DFT results

Calculations on interstitial H near the interface of amorphous ZrO2 on amorphous Al2O3 (0.6 Å into the amorphous Al2O3 from interface 1, bonded to 1 O at charge +1, bonded to 2 Zr at charge -1) with TASK (remark: one site in one model; the same calculation in HSE06 missed its lab check) yield a trap energy E_T − E_V for the +1/-1 transition, with respect to the a-ZrO₂ valence band of 3.25 eV.